First-principles data

Q: What does r2SCAN+D3(BJ) give for scandium dioxide [C2/m, no. 12] (ε_biax = +2.4% in the (001) plane)?
A: The directionally averaged hole effective mass (harmonic mean) is 1.607 mₑ, the strain energy is 11.13 meV per atom and the average in-plane stress (tensile positive) is 6.805 GPa.

Task: estimate the GGA-PBEsol result for SrSn3Ti4O12 [Amm2, no. 38] (ε_[010] = -1.5%, uniaxial) (remark: doubtful).
Answer: directionally averaged hole effective mass (harmonic mean) 0.770 mₑ

Task: estimate the GFN1-xTB (tight binding) result for ordered W0.75Mo0.25S2 [Imm2, no. 44] (ε_biax = -1% in the (010) plane) (remark: doubtful: it relaxed to a cell whose proportions differ from the given one's by over 8%).
Answer: directionally averaged hole effective mass (harmonic mean) 0.781 mₑ, strain energy 2.443 meV per atom and average in-plane stress (tensile positive) -2.335 GPa

Q: What does LDA give for Hf2PtS6 [R-3, no. 148]?
A: The directionally averaged hole effective mass (harmonic mean) is 0.537 mₑ.

Q: What does revTPSS give for NaBa2Sr2B3N6 [Fmmm, no. 69]?
A: The directionally averaged hole effective mass (harmonic mean) is 0.781 mₑ.

Q: What does r²SCAN give for NaCdI3 [R-3, no. 148] (ε_biax = -2% in the (0001) plane)?
A: The directionally averaged hole effective mass (harmonic mean) is 0.919 mₑ.

Task: estimate the r2SCAN+D3(BJ) result for zirconium germanate [P4/nbm, no. 125] (ε_biax = +1% in the (001) plane) (remark: doubtful).
Answer: directionally averaged hole effective mass (harmonic mean) 2.200 mₑ

Q: What does TASK give for C18H16S2 [P21/c, no. 14] (at p = 4.5 GPa) (remark: doubtful)?
A: The directionally averaged hole effective mass (harmonic mean) is 2.438 mₑ.

Q: What does r2SCAN+rVV10 give for Mo2S2SeTe [P3m1] (-3% biaxial strain in the (0001) plane)?
A: The directionally averaged hole effective mass (harmonic mean) is 1.499 mₑ, the strain energy is 29.00 meV per atom and the average in-plane stress (tensile positive) is -7.845 GPa.

Q: What does GGA-PBEsol give for thallium hexachlorostannate [Fm-3m, no. 225] (ε_biax = -0.75% in the (001) plane) (remark: doubtful)?
A: The directionally averaged hole effective mass (harmonic mean) is 1.388 mₑ.

Task: estimate the LMBJ result for Mg3Al2O6 [R3m, no. 160] (remark: doubtful).
Answer: directionally averaged hole effective mass (harmonic mean) 4.600 mₑ

Task: estimate the r2SCAN+rVV10 result for C16H4F6P2Se2 [P-1, no. 2] (remark: doubtful: the cell isn't fully relaxed).
Answer: directionally averaged hole effective mass (harmonic mean) 2.233 mₑ